formula; symmetry; case; theory; remark; result; measured
Li2AgBr3; C2/m; (010) surface, 18.0 Å film; PBE+D3; -; surface energy 0.44 J/m2; -
trigonal Zn₂SeS; P3m1, trigonal; neutral sulfur on the selenium site (S_Se) (site 1 of 2), 32-atom cell; r2SCAN; -; "mean outward shift of the defect site's first shell of neighbours -0.079 Å; largest shift of a host atom 0.092 Å"; -
monoclinic Sn₅Sb; Cm, monoclinic; -; MACE-MPA-0 (machine-learned potential); -; formation energy 0.02 eV/atom; -
CuInO2; R3m; (11-20) surface, 6.9 Å film; PBEsol; -; surface energy 0.77 J/m2; -
GeSi9; R3m; neutral Ar interstitial, 40-atom cell; WC; doubtful: the cell, or its vacuum, may be too small for this result; calculated gap between filled and empty levels 0.032 eV; -
monoclinic Ge₄Si; C2/m, monoclinic; neutral germanium vacancy (V_Ge) (site 1 of 4), 30-atom cell; PBE; -; calculated gap between filled and empty levels 0.000 eV; -
hexagonal H₄NF; P6₃mc, hexagonal; carbon dopant on a nitrogen site (C_N), 1 in 6; r2SCAN; -; "lattice constant a 4.622 Å; lattice constant c 7.012 Å; mean distance from the doped site to its 4 nearest neighbours 1.241 Å; change in volume per atom 7.915 %"; -
tetragonal Ca₄Bi₂O; I4/mmm, tetragonal; (100)-oriented surface, 11.7 Å film; PBE; -; work function 2.65 eV; -
wurtzite CdTe; P6₃mc, hexagonal; (101̄0)-oriented surface, 16.2 Å film; PBE; -; ionization energy 5.30 eV; CdTe (F-43m): ionisation energy = 5.72 eV
InAlO3; R32; -; HSE06@PBE; -; calculated band gap 4.17 eV; -
tetragonal MoWSi₄; P4/nmm, tetragonal; (100)-oriented surface, 6.4 Å film; PET-MAD-S 1.6 (machine-learned potential); -; surface energy 2.86 J/m2; -
rhombohedral InGaPSb; R3m, rhombohedral; (112̄0)-oriented surface, 4.3 Å film; PBE; -; ionization energy 5.20 eV; -
orthorhombic Cu₂WS₂Se₂; Fmm2, orthorhombic; nanosheet, 2 layers; MACE-MPA-0+D3(BJ) (machine-learned potential); -; cleavage energy 0.50 J/m2; -
Ba; Fm-3m; (111) surface, 10.7 Å film; LDA; -; work function 2.59 eV; Ba (phase not stated): work function = 2.52 eV (mean of literature values, surface cleanliness less certain)
rhombohedral AuSbTe₂; R3m, rhombohedral; -; PBEsol; -; "lattice constant a 4.138 Å; lattice constant c 21.41 Å"; -
trigonal Cd₃ZnS₂Se₂; P3m1, trigonal; neutral sulfur vacancy (V_S) (next to 1 Cd and 3 Zn), 32-atom cell, from the pure elements; r2SCAN; -; formation energy 3.14 eV; -
EuRu4P12; Im-3; Os substituting for Ru, 1 in 8; SevenNet-0 (machine-learned potential); -; substitution energy 0.25 eV; -
cubic Co; Fm3̄m, cubic; substitutional gold atom (Au_Co), 1 in 27; r2SCAN; doubtful: it includes the strain energy of another functional's geometry; substitution energy 1.05 eV; -
wurtzite AlAs; -; phosphorus dopant on an arsenic site (P_As), 1 in 18; PBE0@PBE; -; "calculated widest gap near the Fermi level 3.034 eV; calculated gap between filled and empty levels 3.034 eV"; undoped AlAs (F-43m): band gap = 2.15 eV (300 K)
monoclinic Hf₄Ti₂C₃N₃; C2/m, monoclinic; -; PBEsol; -; formation energy -1.50 eV/atom; -
monoclinic W₂Mo₂Te₃SSe₄; Pm, monoclinic; -; r2SCAN+D3(BJ); -; "mean distance from S to its 3 nearest neighbours 2.419 Å; mean distance from Te to its 3 nearest neighbours 2.712 Å"; -
orthorhombic SnGeO₄; Cmmm, orthorhombic; (010)-oriented surface, 13.1 Å film; PBEsol; -; electron affinity 6.51 eV; -
orthorhombic Cd₃WN₄; Pmn2₁, orthorhombic; -; PET-OMat-S (machine-learned potential); -; volume 15.8 Å³/atom; -
orthorhombic Ti₄Pt₄Ge₃Si; Amm2, orthorhombic; neutral germanium vacancy (V_Ge) (site 2 of 2), 24-atom cell; PBEsol; -; "mean outward shift of the defect site's first shell of neighbours 0.030 Å; largest shift of a host atom 0.043 Å"; -